{"compound": "fluorinated monoclinic HfO2(-111), with 18.3 F per nm²", "system": "one impact of a neutral 25 eV Ne atom, incident along the normal, aimed at a point 0.1 Å from the highest Hf atom, on a line that passes 0.54 Å from F 1.8 Å above the top and 0.10 Å from Hf at the top, slab at 0 K, at the moment of the greatest force on the projectile", "method": "r2SCAN molecular dynamics", "remark": "one trajectory, not a mean", "force on the bombarding species [eV/Å]": 42.7, "r_NN(projectile–F) [Å]": 1.30, "projectile position along the inward surface normal, with the highest host atom as zero [Å]": -2.72, "kinetic energy of the projectile [eV]": 8.51}
{"compound": "monoclinic ZrO2", "system": "nearest-neighbor Al_Zr–Hf_Zr pair, charge 0, spin 1/2, about C1 symmetry, nucleus: Zr with 7 O at 2.03 to 2.33 Å, 2.33 Å from the atom with the most spin", "method": "r2SCAN on HSE06 geometries", "remark": "a lower, rearranged state exists", "e²qQ/h (⁹¹Zr) [MHz]": -33.0, "Voronoi spin population of the atom [electrons]": -0.011}
{"compound": "amorphous In-Ga oxide (In:Ga = 2:1)", "system": "metal atom (of those within 4 Å) whose 1s level changes most at an O vacancy (charge +2)", "method": "LAK on r2SCAN geometries", "remark": "such values missed their lab check, which had only other elements; a learned potential made the glass; some sites include a lasting rearrangement of the glass", "average magnitude of C_Q = e²qQ/h for ¹¹⁵In over 21 sites where the species is In [MHz]": 265, "lowest absolute value of C_Q(¹¹⁵In) across 21 sites occupied by indium [MHz]": 71, "magnitude of the ¹¹⁵In NQCC C_Q, highest of 21 In-occupied sites [MHz]": 465, "standard deviation (1σ) of the magnitude of the ¹¹⁵In quadrupolar coupling constant C_Q over 21 In sites [MHz]": 86, "¹¹⁵In NMR quadrupolar coupling magnitude abs(C_Q), averaged over the 4 sites with 4 In–O bonds each [MHz]": 332, "¹¹⁵In NMR quadrupolar coupling magnitude abs(C_Q), averaged over the 12 sites with 5 In–O bonds each [MHz]": 274}
{"compound": "hydroxylated bixbyite In2O3(111) surface with 3.4 bridging OH groups per nm²", "system": "surface O atom (bonded to H and In, and to Ga of the adsorbate; 0.8 Å above the adsorbate-free surface's top heavy atom) beside the adsorbed product of the step O-GaMe2* + H2O → O-GaMe(OH)* + CH4 (earlier: GaMe3 binds at O-H and loses Me as CH4), adsorbed at a surface density of 0.56 × 10¹⁴ per cm²", "method": "r2SCAN on r2SCAN+rVV10 geometries", "remark": "the product may have lower forms", "ground-state Bader charge of O [e]": -1.29, "final-state partial charge on O from Bader analysis, including the charge of the core hole [e]": -0.84}
{"compound": "Mn impurity at the Σ19 (331)/[1-10] symmetric tilt boundary of fcc Cu", "system": "Cu-site substitution, solute areal density 0.9 nm⁻²", "method": "PBEsol + Landauer transport", "remark": "the same calculation in r2SCAN missed its lab check on pure metals' clean boundaries; the functionals differ widely on the added resistance; what a magnetic solute adds depends strongly on the functional; may not be converged", "solute-induced increase in specific grain boundary resistance [fΩ m²]": 0.035, "specific resistance [fΩ m²]": 0.287, "electron reflection coefficient R (mean) [%]": 24.9, "area-normalized Landauer conductance [×10¹⁵ S/m²]": 0.8687}
{"compound": "zircon (ZrSiO4)", "system": "nearest-neighbor F_O–P_Si pair, charge -1, spin 1/2, about C1 symmetry, nucleus: Zr with 7 O at 2.14 to 2.33 Å and 1 F at 2.18 Å, with the most spin", "method": "HSE06", "remark": "not checked against measurements; this charge is never the stable one", "e²qQ/h (⁹¹Zr) [MHz]": -26.4, "asymmetry parameter of the electric-field-gradient (EFG) tensor": 0.43}
{"compound": "gas-phase dissociation Te(NEtMe)2 → Te(NEtMe) + NEtMe", "method": "r2SCAN-D4//ωB97X-D3(BJ)", "remark": "not checked against measurements", "bond dissociation energy D_0 [eV]": 1.44}
{"compound": "the aqueous cleavage of the Nb-O bond of NbO(OH)2-ONbO(OH)2 (a cluster model of Nb2O5) by OH⁻", "system": "3 further explicit waters, etchant at 1 mol/L, hydrolysis", "method": "LC-ωPBE-D3(BJ)/SMD//B3LYP-D4", "remark": "this method missed its lab check; the change with temperature is unreliable; rough, as its top isn't a saddle; the metal has fewer neighbors than in many solids, so may react far more easily than its film; the metal may hold too few waters; ωB97M-V's barriers on metals are below measured ones; forms with a further bridge, which can be much lower, were left out", "decadic logarithm of the Eyring–Polanyi rate per bond in s⁻¹ at 80 °C with etchant at 1 mol dm⁻³": 9.1}
{"compound": "zircon-type HfSiO4", "system": "nearest-neighbor Al_Si–B_Si pair, charge state -1, total spin 1/2, point group approx. Cs", "method": "PBEsol on HSE06 geometries", "net spin magnetization summed over all Al sites [electrons]": 0.00, "net spin magnetization summed over all B sites [electrons]": -0.01, "net spin magnetization summed over all Hf sites [electrons]": -0.02, "net spin magnetization summed over all O sites [electrons]": 1.04, "net spin magnetization summed over all Si sites [electrons]": 0.00}
{"compound": "amorphous multicomponent oxide with In, Ga and Zn cations in a mole ratio of 3:1:1", "system": "O atom (bonded to 4 In; 3.02 Å from the defect) at an O vacancy (charge +2; the missing O was bonded to 1 In, 1 Ga and 1 Zn; nearest metals In at 2.1 Å, Ga at 2.1 Å, Zn at 2.4 Å, In at 3.2 Å and Ga at 3.3 Å)", "method": "HSE06 on r2SCAN geometries", "remark": "such values missed their lab check; a learned potential made the glass", "¹⁷O quadrupolar coupling constant C_Q [MHz]": 3.46}
{"compound": "CoCp2 adsorbed on bare Pd(111)", "system": "coverage 0.95 per nm², intact", "method": "r2SCAN+rVV10", "remark": "this method missed its lab check; partly dissociated, with a bond stretched by over 18%", "adsorbate binding energy E_b (more negative = stronger binding) [eV]": -2.27}
{"compound": "clean GaN(10-10) slab", "system": "C atom (bonded to H, N and C; one of 2 alike) of intact adsorbed pyridine, adsorbed at a surface density of 1.01 × 10¹⁴ per cm²", "method": "r2SCAN on r2SCAN+rVV10 geometries", "ground-state Bader charge of C [e]": 0.46, "spread of initial-state C 1s binding-energy shifts over like sites (maximum minus minimum) [eV]": 0.11}
{"compound": "surface step HCOOH* → HCO* + OH* on Ir (211) precovered by 1.6 (Cp) per nm²", "system": "lateral cell area: 1.82 nm²", "method": "harmonic transition-state theory on RPBE//rev-vdW-DF2", "remark": "any barrier to entering the layer is left out", "log10 of the reactive sticking coefficient at 300 °C, neglecting site blocking by the layer": -7.6}
{"compound": "TiSi2", "space_group": "Cmcm", "system": "Au migration by the vacancy mechanism, on Si's site, paired with a vacancy of Si, axes a < c < b", "method": "r²SCAN", "Bader charge on Au at the saddle point [e]": -0.85, "magnetic moment of Au at the transition state [μ_B]": 0, "relaxation volume at the saddle point [Å^3]": 1.4, "closest Au-Ti contact in the saddle-point configuration [Å]": 2.61, "closest Au-Si contact in the saddle-point configuration [Å]": 2.70}
{"compound": "gaseous RuHCl3", "system": "name: trichlorohydridoruthenium", "method": "r2SCAN-D4//ωB97X-D3(BJ)", "remark": "not checked against measurements; a ground state's spin is unsure; this method's vertical and adiabatic electronic energies are in an impossible order, so at least one is poor", "vertical ionisation energy (VIE) [eV]": 9.11, "first adiabatic ionization energy (cation relaxes to a rearranged structure) [eV]": 9.61}
{"compound": "formation of [Pt(NO3)(OH)3(H2O)2] from [Pt(OH)4(H2O)2], NO3⁻ and H⁺ in aqueous solution with release of H2O", "system": "ligand, in any protonation state: nitrate", "method": "ωB97M-V/C-PCM//B3LYP-D4 with no outer waters and a literature proton hydration energy", "remark": "not checked against measurements, and ωB97M-V/SMD's mean absolute error on binding constants is 9.3 log units", "logarithm of the equilibrium constant (log_10 K) at 25 °C": 4.0}